{"compound": "Ti4IrZn", "space_group": "P4/mmm", "method": "r²SCAN", "mean Bader charge (Ti) [e]": 0.73, "mean Bader charge (Ir) [e]": -1.83, "mean Bader charge (Zn) [e]": -1.10}
{"compound": "Pr3WO6(BO3)", "space_group": "P63", "method": "r²SCAN", "hole mass (in the ab plane) [m_e]": 15, "hole mass (along c) [m_e]": 2.3}